Simulation summary

| Formula | Symmetry | System | Theory | Remark | Result |
|---|---|---|---|---|---|
| the reaction Ir(cyclo[CH2CH2CHCHCH2CHCHCH])(MeCp)* → Ir(MeCp)* + cyclo[CH2CH2CHCHCH2CHCHCH]* on Ir(100) | - | - | harmonic transition-state theory on RPBE//rev-vdW-DF2 | an adsorbate's ring lies on the surface, and has nearly left its metal; close to its periodic image, so may depend on the cell's size; DFT didn't follow the whole path | log₁₀ of the forward rate constant k$_{f}$ (s⁻¹) at 200 °C 0.8; log₁₀ of the forward rate constant k$_{f}$ (s⁻¹) at 300 °C 2.9; log₁₀ of the forward rate constant k$_{f}$ (s⁻¹) at 400 °C 4.4 |
| dimolybdenum carbide | Pbcn | vanadium diffusion via vacancies, on Mo's site, paired with a vacancy of Mo, axes a < c < b | r2SCAN | not checked against measurements; a structure wasn't relaxed in its final electronic state | vacancy–solute binding energy, positive for attraction -0.01 eV |
| monoclinic hafnium oxide | - | vacancy-Sr pair (VO–SrHf), on the O site with 3 Hf neighbours at a mean 2.08 Å, net spin 0 μB at charge 0 and 1 μB at charge -1 | r2SCAN + one-dimensional multiphonon theory with HSE06 coupling | such values missed their lab check badly, and real capture can be far faster | direct multiphonon-emission cross section for conduction-band electron capture at 300 K, q = 0 8.2e-15 cm² |
| perovskite BaTiO3 with 1 La for Ba and 1 K for Ba in 8 formula units | - | lowest arrangement found, stress-free, space group Cm, pseudocubic axes a ≤ b ≤ c | PBEsol | the same calculation in PBEsol on the r2SCAN+rVV10 structure missed its lab check | aa component of the electronic dielectric tensor 6.15; high-frequency dielectric constant along b 6.15; high-frequency relative permittivity parallel to the c axis 6.05 |
| c-silicon | - | substitutional Sr atom (SrSi), charge +1, 1 unpaired electron, Sr relaxed off the site, no free-carrier scattering, 1e20 defects/cm³ | r2SCAN + T-matrix and Boltzmann transport | this method missed its lab check on dopants that give free carriers; leaves out scattering by the defect's spin or reorientation; rough, as its spin state depends on the k-points; rough, as an atom is too loosely held to be harmonic | LTC at 300 K with the defect modelled solely by its mass difference ΔM 92.2 W m⁻¹ K⁻¹; κ$_{L}$ (300 K, defect IFC perturbation only) 55.3 W m⁻¹ K⁻¹ |
| β-Si$_{3}$N$_{4}$(10-10) covered with NH$_{2}$ (4.5 nm⁻²) and NH (4.5 nm⁻²) | - | band of the N-H stretch of NH bonded to two Si (5 modes per cell) at the reacting site before the step N-H* + HfCl4 → N-HfCl3* + HCl, 1.3 nm² cell | rev-vdW-DF2 | such values missed their lab check in r2SCAN+rVV10 | intensity-weighted harmonic frequency ΣI_iω_i/ΣI_i 3412 1/cm |
| amorphous SiO$_{2}$ terminated with free OH groups at 1.4 per nm² | - | etch step (*O)2SiF2 + H2O(g) → (*O)SiF2(OH) + *OH (H2O breaking the Si-O back bond; once the site has reacted with 1 HF), at the Si that starts bonded to F at 1.58, F at 1.58, O at 1.59 and O at 1.61 Å, whose 1.61 Å bond breaks, 1.45 nm² cell | transition-state theory on HSE06-D3(BJ)//r2SCAN+rVV10 | r2SCAN+rVV10 missed its lab check on barriers; one patch of a glass that a learned potential made; one site of one small amorphous model; the surface is metastable, as it has a lower form | log10 of the forward rate per vacant site (s⁻¹) from the gas at a reactant partial pressure of 1 Torr and 25 °C -11.9; log10 of the forward rate per vacant site (s⁻¹) from the gas at a reactant partial pressure of 1 Torr and 250 °C -6.1; log10 of the forward rate per vacant site (s⁻¹) from the gas at a reactant partial pressure of 1 Torr and 600 °C -2.9; log10(k/s⁻¹) for barrier crossing from the adsorbed state at 25 °C -7.3; log10(k/s⁻¹) for barrier crossing from the adsorbed state at 250 °C 1.0; log10(k/s⁻¹) for barrier crossing from the adsorbed state at 600 °C 5.3 |
| Al on Si's site near the interface of SiO2 on the polar faces of Al0.25Ga0.75N | - | 5.7 Å into the amorphous SiO2 from interface 2, the N face, (000-1), of Al0.25Ga0.75N against SiO2, at a site bonded to 4 O | HISS | one site in one model; a metastable level in HSE06; the same calculation in HSE06 missed its lab check | ε(+1/0) − E$_{VBM}$, Al$_{0.25}$Ga$_{0.75}$N 0.96 eV |
| Al8SbAs7 | F-43m | Re on Al's site, an ordered alloy, on the 16e site with 3 As + 1 Sb neighbours at a mean 2.49 Å | r2SCAN with HSE06 band edges | spin-orbit coupling matters here, and is left out; less sure for a partly filled d or f shell | donor level (+/0) above E$_{v}$ 0.75 eV; donor level (+/0) below E$_{c}$ 0.90 eV |
| the reaction Al(dmap)(CH3)* → Al(dmap)* + CH3* on Al-terminated Ni2Al3(10-11) | - | dmap: 1-dimethylamino-2-propoxide | harmonic transition-state theory on rev-vdW-DF2 | this method missed its lab check on barriers | log₁₀ of the forward rate constant k$_{f}$ (s⁻¹) at 200 °C 4.9; log₁₀ of the forward rate constant k$_{f}$ (s⁻¹) at 300 °C 6.2; log₁₀ of the forward rate constant k$_{f}$ (s⁻¹) at 400 °C 7.1; log10 of the reverse rate constant in s⁻¹ at 300 °C, per site at unit coverages 5.2 |
| Zn$_{2}$SiO$_{4}$ (amorphous) | - | reaction Si-O + H2 → Si-H + H-O of one molecule with one Si-O bond, at one 1.6 Å bond picked as typical, with the attacked Si bonded to 4 O, and the leaving O to 1 Si and 2 Zn at angles of 96° and 149° to the bond, with the molecule beside it, before it reacts | r2SCAN+rVV10 | a learned potential made the glass | Si(attacked)–O(leaving) distance 1.60 Å; Si–H attack distance (target atom to the attacking atom of the molecule) 3.30 Å; d(H_attacking–H_transferred) 0.75 Å; O(leaving)–H(transferred) distance 2.23 Å |
| W in place of one Al atom 2.9 Å below the Al-terminated NiAl(100) surface | - | - | RPBE on rescaled rev-vdW-DF2 geometries | the same calculation in rev-vdW-DF2 missed its lab check on pure metals | segregation energy relative to the equivalent site 5.7 Å below the surface (negative if this site is favored) -0.14 eV |
| IrCl(CO)$_{3}$ on the Si-terminated IrSi(011) surface (axes b < a < c) with a precoverage of 10.2 H per nm² | - | 1.57 nm² cell | r2SCAN+rVV10//rev-vdW-DF2 | the same calculation in rev-vdW-DF2 missed its lab check on clean surfaces; the layer rearranges into a higher form than its reference, and a lower one may exist; an adsorbed state may be short-lived; it may split as it lands | adsorption energy difference from the bare surface (positive if weaker) 0.94 eV |
| Hf$_{2}$Si$_{2}$O$_{5}$N$_{2}$ (amorphous) | - | reaction Si-O + NH3 → Si-NH2 + H-O of one molecule with one Si-O bond, at one 1.59 Å bond picked as typical, with the attacked Si bonded to 4 O, and the leaving O to 1 Si and 1 Hf at an angle of 129° to the bond | r2SCAN on r2SCAN+rVV10 geometries | not checked against measurements; a learned potential made the glass; other bonds change too; the search is unsure in glasses with a metal | pre-reaction complex (PRC) formation energy from the free gas molecule and the empty glass host 1.73 eV |
| intermediate of the gas-phase reaction Ru(C2H5)Cp(CO)2 + HOSiH2OSiH2OH → Ru(OSiH2OSiH2OH)Cp(CO)2 + C2H6 | - | singlet, whose only reacting bonds are the old Ru-C and the old H-O and the new H-C; path: proton relay through the neighboring OH; second reactant: a molecular model of a pair of neighbouring silanols; surface modeled: silica | PW6B95-D3(BJ)//ωB97X-D3(BJ) | not checked against measurements | H$_{rel}$ (298 K, separated reactants as zero) 113.8 kJ/mol |
| bond-breaking step that turns adsorbed HN(CH$_{3}$)$_{2}$ into adsorbed N(CH$_{3}$)$_{2}$ plus hydrogen adatom on Co/Si-terminated CoSi$_{2}$(110) | - | - | harmonic transition-state theory on r2SCAN+rVV10//rev-vdW-DF2 | the same calculation in rev-vdW-DF2 missed its lab check on barriers | log₁₀ of the forward rate constant k$_{f}$ (s⁻¹) at 200 °C 3.4; log₁₀ of the forward rate constant k$_{f}$ (s⁻¹) at 300 °C 5.1; log₁₀ of the forward rate constant k$_{f}$ (s⁻¹) at 400 °C 6.3; log10 of the reverse rate constant in s⁻¹ at 300 °C, per site at unit coverages 0.6; log10 of the reaction probability per gas-surface collision at 300 °C -1.0 |
| NbCl$_{5}$/Si-terminated NbSi$_{2}$(10-12) with an H precoverage of 9.8 nm⁻² | - | 1.53 nm² cell | RPBE//rev-vdW-DF2 | the same calculation in rev-vdW-DF2 missed its lab check on clean surfaces; the surface itself rearranges; the layer rearranges into a higher form than its reference, and a lower one may exist | ΔE$_{ads}$ (negative for stable adsorption) 0.58 eV |
| Al(111) (clean) | - | band of the antisymmetric Si-C stretch of CH3 bonded to Si (mixed with the rock of CH3 bonded to Si; 2 modes per cell) at the reacting site after the step SiMe3(NMe2) → SiMe3* + NMe2*, 1.1 nm² cell | r2SCAN+rVV10 | not checked against measurements; the product may have lower forms | per-cell infrared absorption intensity for light polarized normal to the surface 0.0 km/mol |
| amorphous In-Zn oxide (In:Zn = 2:1) | - | In atom (bonded to 6 O; 3.60 Å from the defect) at interstitial H (charge -1; as H on metal; nearest metals In at 1.9 Å, In at 1.9 Å, In at 2.5 Å, In at 3.1 Å and In at 3.4 Å) | HSE06 on r2SCAN geometries | such values missed their lab check, which had only other elements; a learned potential made the glass; the structure isn't a minimum in HSE06; usually not the lowest form at this charge; includes a lasting rearrangement of the glass; the sign means little, as η is near 1 | C_Q(¹¹⁵In) -165 MHz |
| bilayer of ZrSSe (Se-Zr-S from the bottom) on ZrSSe (S-Zr-Se from the bottom) in AbC AbC stacking | - | sites lettered from the bottom, anions in capitals | rev-vdW-DF2 with spin-orbit coupling | not checked against measurements | VBM at Γ relative to the vacuum level above -5.850 eV; VBM weight on layer 1 from the bottom 50 %; VBM weight on layer 2 from the bottom 50 %; CBM energy at the M point referenced to the top-surface vacuum level -5.383 eV; fraction of the CBM probability density in layer 1 from the bottom 50 %; fraction of the CBM probability density in layer 2 from the bottom 50 % |
| carbon | Fd-3m | Ge-Be pair (GeC–BeC), in its lowest form at each charge | r2SCAN | - | acceptor level (0/−) above E$_{v}$ 3.07 eV; dε(0/-1)/dP, referenced to the VBM 13 meV/GPa; pressure dependence of the (0/-1) level depth below E$_{C}$, d(E$_{C}$ − E$_{T}$)/dP -8 meV/GPa |
| 4H-silicon carbide | - | F-Mg pair ($\mathrm{F_{i}}$–$\mathrm{Mg_{Si}}$), 4H polytype, charge 0, spin 1/2, on the quasi-cubic site of Si, about Cs symmetry | r2SCAN on HSE06 geometries | - | net spin magnetization summed over all C sites 0.91 electrons; net spin magnetization summed over all F sites 0.02 electrons; net spin magnetization summed over all Mg sites 0.04 electrons; net spin magnetization summed over all Si sites 0.03 electrons |
| zincblende indium phosphide | F-43m | Se-Cd pair (SeP–CdIn), charge 0, atom: In with 3 P at 2.54 Å and 1 Se at 2.68 Å, 2.7 Å from the defect | r2SCAN ΔSCF | such values missed their lab check, which had only other elements; one k-point can split like atoms by about 0.3 eV | In 3d binding energy shift with respect to the pristine bulk 0.28 eV; initial-state contribution to the In 3d core-level shift relative to the perfect crystal 0.24 eV; screening contribution to the In 3d binding-energy shift with respect to the pristine crystal 0.04 eV |
| solid Nb(C5H15N2Si)2(NtBu)(NMe2) (C5H15N2Si has SMILES CN(C)[N-][Si](C)(C)C) | - | molecular crystal, space group P21/c, 4 formula units per primitive cell, hypothetical packing copied from the Ta analogue | rev-vdW-DF2 | - | average Nb–N bond length 2.105 Å; shortest non-bonded C...H distance between molecules 2.66 Å; shortest H···H contact between neighboring molecules 2.24 Å; shortest C···C contact between neighboring molecules 3.63 Å |